Simulation summary

compound  space group  method  V/N [Å³/atom]
C26H30N8NiS4  P-1, triclinic  r2SCAN+rVV10  10.2
BaInSr  Pnma, orthorhombic  DFT-r2SCAN  42.0